Simulation summary

When a surface Ni atom (bonded to 5 Si, and to Al of the adsorbate; 0.1 Å below the adsorbate-free surface's top heavy atom) beside intact adsorbed AlMe2Cl on clean NiSi(010) (Pnma setting, b the shortest axis) (coverage = 0.89/nm2) is calculated with PBEsol ΔSCF on r²SCAN+rVV10 geometries (remark: its lab check passed, but had no case like this; the thin slab distorts; the surface is metastable, as it has a lower form; at best metastable, as a reacted form is lower), the Ni 2p3/2 chemical shift referenced to the substrate's own Ni 2p3/2 line is -0.35 eV.